DFT results

crystal; space group; system; functional; remark; result
ordered Ga0.5Al0.5Sb; No. 115; point defect As_i, alloy with an ordered atomic arrangement; HSE06; "a lower state may be missing; a further charge may be stable; this method missed its lab check"; "highest thermodynamically stable charge state 1 e; lowest stable charge state q -1 e"
rearranged F-bearing amorphous HfO2 surface at an adsorbed HF coverage of 5.0 nm⁻²; -; 1.20 nm² supercell; r²SCAN+rVV10; "a rebuilt layer, which a real surface needn't reach; one patch of a glass that a learned potential made"; vacuum-referenced VBM of the slab's upper half -7.43 eV
reaction Ir(C2H4)2(Cp)* → Ir(C2H4)2* + (Cp)* on Ir(211) precovered with 1.6 (Cp) per nm²; -; supercell area of 1.82 nm²; r²SCAN+rVV10//rev-vdW-DF2; "the same calculation in rev-vdW-DF2 missed its lab check on clean surfaces' barriers; an adsorbate's ring lies on the surface, and has nearly left its metal; the barrier may be too high, as the path starts above the reactants' lowest state; the saddle has no imaginary mode on a rigid slab"; transition-state energy relative to the adsorbed reactant 0.26 eV
In-Ga-Zn oxide (amorphous, 2:1:3 metal atomic ratio); -; O atom (bonded to 1 In and 4 Zn at 1.90 to 2.25 Å), non-defective cell, melt-quench realization 4; LAK on r²SCAN geometries; "such values missed their lab check; a learned potential made the glass; the sign means little, as η is near 1"; ¹⁷O quadrupolar coupling constant C_Q 1.05 MHz
MgZnO2, Pmc2₁ phase, with 12.5% of Mg replaced by Sb (2.6 × 10^21 cm^-3); -; long-range-ordered alloy, q = 0 dopant with periodic images, r2SCAN lattice of the undoped host, site point group m, no SOC; LAK on r²SCAN geometries; "not checked against measurements; the host is distorted throughout the cell; another form is close in energy, and other methods may prefer it"; "mean energy of the minority-spin Sb p level in the conduction band (above the valence band edge) 4.92 eV; bottom of the minority-spin Sb p level in the conduction band (above the valence band edge) 3.90 eV; top of the minority-spin Sb p level in the conduction band (above the valence band edge) 6.60 eV; filling of the minority-spin Sb p level in the conduction band 0.0 %; share on Sb of the minority-spin Sb p level in the conduction band 39 %"
decomposition of CH2CCHCCH* to CH2CCHCC* and H* on the Sc/Si-terminated (010) surface of ScSi indexed with c < a < b; -; -; rev-vdW-DF2; not checked against measurements; reaction energy with each species adsorbed separately 0.50 eV
rock-salt TaC; Fm-3m; Fe on Ta's site; RPBE; not checked against measurements; "trace of the relaxation volume tensor -1.9 Å^3; local magnetic moment on the solute atom 2.9 μB; defect-induced change in total magnetic moment 3.3 μB; slope of the defect formation energy versus biaxial strain in the (001) plane (tensile positive) 60 meV/%; strain coefficient of the formation energy for uniaxial stress along [100], tension positive 26 meV/%"
Sn on Ga's site near the interface of amorphous Al2O3 on β-Ga2O3(-201); -; 0.5 Å deep, β-Ga2O3 side of interface 1; TASK; "one site in one model; the same calculation in HSE06 missed its lab check"; Fermi-level position of the +1/-1 charge-state crossover above the β-Ga2O3 VBM 4.12 eV
hydroxylated m-ZrO2(-111) slab with 4.5 bridge-bonded OH per nm² of surface; -; "C atom (in C9H24N3Zr; bonded to 3 H and N; one of 3 alike) of the adsorbed product of the step O-H* + Zr(NEtMe)4 → O-Zr(NEtMe)3* + HNEtMe, surface coverage 0.75 nm⁻²"; PBEsol ΔSCF on r²SCAN+rVV10 geometries; "not checked against measurements; the product may have lower forms"; ΔBE C 1s vs. isolated Zr(NEtMe)4 molecule (C bonded to 3 H and N, 4-atom average) -0.85 eV
amorphous oxide of In and Zn in the atomic ratio 5:1; -; "In atom (with a share of the trapped electrons; neighbours O at 2.16, 2.26, 2.28 and 2.29 Å; nearest metal In at 2.86 Å; 1.73 Å from the defect) at an O vacancy with one H 2.1 Å away (charge -1; as H on metal; the missing O was bonded to 3 In; the metals nearest to the vacant site are In at 1.7 Å, In at 1.8 Å, In at 2.2 Å, In at 3.6 Å and In at 3.9 Å)"; r²SCAN; "not checked against measurements; a learned potential made the glass; the structure isn't a minimum in HSE06; metals trap two of the electrons, and in HSE06 such forms are almost never as stable as charge +1; without the cell's charged background, about 0.2 eV higher per unit of positive charge; with the core hole its sign may differ"; "initial-state ΔBE(In 1s) vs. the In mean in the defect-free film 0.66 eV; initial-state In 1s core-level binding energy shift relative to the same atom in the defect-free structure 0.28 eV"
interstitial H near the SiO2/Si(110) interface; -; 1.3 Å inside a-SiO2 from interface 1, Si coordination number 2 (q = +1) and 1 (q = -1); r²SCAN; "one site in one model; its rebonding leaves an atom further out short of a bond; its depth differs with its charge; the same calculation in HSE06 missed its lab check"; ε(+1/-1) − E_VBM, Si 0.55 eV
formation of 2 OH* from H2O* and O* on the Rh(100) facet; -; -; harmonic transition-state theory on RPBE//rev-vdW-DF2; "a lower minimum than the products' lies just after the saddle; the saddle is mainly another motion than the bond's breaking"; lg(k_rev/s⁻¹) at 300 °C, site-normalised, unit coverages 10.1
bare Mo(110); -; band of the antisymmetric C-H stretch of CH3 bonded to Mo and Si (2 modes per cell) at the reacting site before the step F* + SiMe3* → SiMe3F (earlier: SiMe3F dissociates at its bond to F), 1.1 nm² cell; PBEsol; -; d_avg of the bonds involved in the stretching mode 1.103 Å
the gas-phase reaction Al(Me-amd)3 + H2O → Al(OH)(Me-amd)2 + HMe-amd; -; Me-amd: N,N'-dimethylacetamidinato; PBE0-D3(BJ); not checked against measurements; ΔS_rxn at 298 K and 1 bar 53 J/(mol K)
GeSe2 in non-crystalline form; -; reaction Se-Se + HBr → Se-Br + H-Se of one molecule with one Se-Se bond, for the bond with the lowest-lying transition state identified; rev-vdW-DF2 on r²SCAN+rVV10 geometries; "barely checked against measurements; a learned potential made the glass; probably about 0.2 eV too low, to judge by coupled cluster on molecules"; transition-state energy above the molecule's lowest state beside the bond 1.05 eV
beta-Ga2O3 (C2/m) containing 1.6×10²¹ lead atoms per cubic centimeter in place of 4.17% of its gallium atoms; -; neutral dopant in a periodic supercell, site coordinated by 6 O, undoped r2SCAN lattice parameters, Cs site symmetry, without SOC; HSE06 on r²SCAN geometries; "not checked against measurements; another form is close in energy, and other methods may prefer it; one dopant per cell can't show mixed charge states"; ratio of free-carrier concentration in the host bands to dopant concentration 0.00